First-principles data

DFT (r2SCAN) predicts that interstitial Mg (Mgᵢ) diffusion in CNTi₂ (I4₁/amd, No. 141) (ordered alloy) has a net Bader charge of the Mg atom in the transition state of 1.59 e, a transition-state magnesium magnetic moment of 0 μB, a relaxation volume ΔV_rel at the transition state of 20.8 Å³, a minimum Mg-N distance at the transition state of 1.81 angstrom, a minimum Mg-C distance at the transition state of 1.92 angstrom and a minimum Mg-Ti distance at the transition state of 2.08 angstrom.

DFT (r2SCAN) predicts that vacancy-assisted Mg migration in MoP (P6̄m2, No. 187) (replacing molybdenum, with a molybdenum-site vacancy as its partner) (remark: a structure wasn't relaxed in its final electronic state) has a net Bader charge of the Mg atom in the transition state of 1.65 e, a transition-state magnesium magnetic moment of 0 μB, a relaxation volume ΔV_rel at the transition state of 9.9 Å³, a minimum Mg-P distance at the transition state of 2.53 angstrom and a minimum Mg-Mo distance at the transition state of 3.12 angstrom.

DFT (r2SCAN) predicts that Mg on Ga's site next to S on As's site in zinc-blende GaAs (F-43m) (charge 0, atom: Mg with 1 S at 2.49 Å and 3 As at 2.55 Å, part of the defect) has a Mg Bader charge q (ground state) of 1.55 e.